First-principles data

I-43d Th3P4(100)/Fd-3m Si(100) heterointerface; r2SCAN+rVV10 with HSE06 band edges; VBO (film relative to the substrate): 0.218 eV; CBO (film relative to the substrate): -0.352 eV
Pm-3m SrTiO3(100)/C2/m Lu2Si2O7(110) heterointerface; r2SCAN+rVV10 with HSE06 band edges; VBO (film relative to the substrate): 1.12 eV; CBO (film relative to the substrate): -2.27 eV
P63mc CdS(10-10)/Pmn21 AgCd2GaS4(010) heterointerface; r2SCAN+rVV10 with HSE06 band edges; VBO (film relative to the substrate): -0.260 eV; CBO (film relative to the substrate): -0.295 eV
P21/c La2Si2O7(011)/Pna21 ZnSiN2(010) heterointerface; r2SCAN+rVV10 with HSE06 band edges; VBO (film relative to the substrate): -0.588 eV; CBO (film relative to the substrate): 1.48 eV
F-43m CdTe(100)/P21/c TaON(11-1) heterointerface; r2SCAN+rVV10 with HSE06 band edges; VBO (film relative to the substrate): 2.38 eV; CBO (film relative to the substrate): 0.592 eV
Pca21 Bi2MoO6(110)/Fd-3m Ge(100) heterointerface, fit 2; r2SCAN+rVV10 with HSE06 band edges; VBO (film relative to the substrate): -2.93 eV; CBO (film relative to the substrate): -0.552 eV
Pm-3m CsBr(110)/R-3c AlF3(10-14) heterointerface; r2SCAN+rVV10 with HSE06 band edges; VBO (film relative to the substrate): 6.24 eV; CBO (film relative to the substrate): 1.06 eV
Fm-3m LiCl(100)/I-42m Zr3GeO8(001) heterointerface; r2SCAN+rVV10 with HSE06 band edges; VBO (film relative to the substrate): 0.119 eV; CBO (film relative to the substrate): 2.30 eV
P63/m Si3N4(11-20) on Pmmm KAuO2(011); r2SCAN+rVV10 with HSE06 band edges; VBO (film relative to the substrate): -0.219 eV; CBO (film relative to the substrate): 2.67 eV
P63mc GaN(0001)A/P63/mmc MoTe2(0001) heterointerface, fit 2; r2SCAN+rVV10 with HSE06 band edges; VBO (film relative to the substrate): -2.02 eV; CBO (film relative to the substrate): -0.0302 eV
Pmn21 AgCu2PS4(110)/P-3m1 La2O3(0001) heterointerface; r2SCAN+rVV10 with HSE06 band edges; VBO (film relative to the substrate): 1.18 eV; CBO (film relative to the substrate): -1.60 eV
I-42d AgAlTe2(101)/F-43m ZnSe(110) heterointerface; r2SCAN+rVV10 with HSE06 band edges; VBO (film relative to the substrate): 0.624 eV; CBO (film relative to the substrate): 0.245 eV
P-3m1 La2O3(0001)/F-43m BAs(110) heterointerface, fit 3; r2SCAN+rVV10 with HSE06 band edges; VBO (film relative to the substrate): -2.69 eV; CBO (film relative to the substrate): 0.835 eV
R3m Sb2TeSe2(0001) on Pm-3m BaSnO3(100); r2SCAN+rVV10 with HSE06 band edges; VBO (film relative to the substrate): 1.38 eV; CBO (film relative to the substrate): -0.698 eV
R-3c Al2O3(01-12)/Pnma SrCaSi(100) heterointerface, fit 2; r2SCAN+rVV10 with HSE06 band edges; VBO (film relative to the substrate): -4.60 eV; CBO (film relative to the substrate): 2.75 eV
R-3m TlErS2(0001)/P-3m1 Ge2As2Te5(0001) heterointerface; r2SCAN+rVV10 with HSE06 band edges (remark: 4f levels left out); VBO (film relative to the substrate): 0.260 eV; CBO (film relative to the substrate): 1.62 eV
P213 RuSi(100)/R-3m MgAl2Se4(0001) heterointerface; r2SCAN+rVV10 with HSE06 band edges; VBO (film relative to the substrate): 1.08 eV; CBO (film relative to the substrate): -0.185 eV
4H SiC(10-10)/Pmc21 AlGaN2(110) [wurtzite (10-10)] heterointerface, fit 3; r2SCAN+rVV10 with HSE06 band edges; VBO (film relative to the substrate): 1.28 eV; CBO (film relative to the substrate): 0.0310 eV
P-4m2 AlInAs2(100) [zincblende (110)] on Fd-3m ZnAl2S4(110); r2SCAN+rVV10 with HSE06 band edges; VBO (film relative to the substrate): 2.11 eV; CBO (film relative to the substrate): 0.0947 eV
Fm-3m CaSe(100)/Pm-3m BaZrO3(100) heterointerface; r2SCAN+rVV10 with HSE06 band edges; VBO (film relative to the substrate): 2.29 eV; CBO (film relative to the substrate): 0.457 eV
I41/amd TiO2(101)/C2/m SrBi2O4(100) heterointerface; r2SCAN+rVV10 with HSE06 band edges; VBO (film relative to the substrate): -1.22 eV; CBO (film relative to the substrate): -1.16 eV
Fm-3m PbSe(100) on Fm-3m PbS(100); r2SCAN+rVV10 with HSE06 band edges; VBO (film relative to the substrate): 0.00569 eV; CBO (film relative to the substrate): -0.127 eV
I4/mmm RbAgO(100)/R-3 CaSnO3(0001) heterointerface; r2SCAN+rVV10 with HSE06 band edges; VBO (film relative to the substrate): 1.49 eV; CBO (film relative to the substrate): -0.432 eV
Pnma Sb2S3(100) on R-3m Cs2O(0001); r2SCAN+rVV10 with HSE06 band edges; VBO (film relative to the substrate): -1.31 eV; CBO (film relative to the substrate): -1.79 eV
P3121 Te(10-10)/I4/mmm K2HgO2(101) heterointerface; r2SCAN+rVV10 with HSE06 band edges; VBO (film relative to the substrate): 1.95 eV; CBO (film relative to the substrate): -0.921 eV
P21/c Ca3WO6(010)/Fm-3m K2Se(110) heterointerface; r2SCAN+rVV10 with HSE06 band edges; VBO (film relative to the substrate): -0.827 eV; CBO (film relative to the substrate): 0.832 eV
F-43m ThNiSn(100)/P4mm BaTiO3(100) heterointerface; r2SCAN+rVV10 with HSE06 band edges; VBO (film relative to the substrate): 3.22 eV; CBO (film relative to the substrate): 0.173 eV
P63mc GaN(11-20)/Cmc21 Ca3Ti2O7(100) heterointerface, fit 2; r2SCAN+rVV10 with HSE06 band edges; VBO (film relative to the substrate): 2.23 eV; CBO (film relative to the substrate): 1.40 eV
C2/c ZrMo2O8(001)/P21/c TaON(111) heterointerface; r2SCAN+rVV10 with HSE06 band edges; VBO (film relative to the substrate): -1.21 eV; CBO (film relative to the substrate): 0.0403 eV
P-42m AgIn5Se8(001)/Pnma SrSnO3(010) heterointerface; r2SCAN+rVV10 with HSE06 band edges; VBO (film relative to the substrate): 0.741 eV; CBO (film relative to the substrate): -1.65 eV
I-42d CuInSe2(110) on Fm-3m PbF2(110); r2SCAN+rVV10 with HSE06 band edges; VBO (film relative to the substrate): 2.71 eV; CBO (film relative to the substrate): -1.98 eV
Fm-3m CaF2(110)/I-42d CuInS2(110) heterointerface; r2SCAN+rVV10 with HSE06 band edges; VBO (film relative to the substrate): -4.94 eV; CBO (film relative to the substrate): 3.37 eV